[r2SCAN] melt-quenched amorphous InGaZnO4 (quench rate 3 K/ps), O atom (bonded to 3 Ga at 1.83 to 1.96 Å), quenched structure 7, no defects (remark: such values missed their lab check; a learned potential made the glass; the sign means little, as η is near 1): electric quadrupole coupling constant C_Q of the O-17 nucleus = -2.89 MHz, η (EFG) = 0.96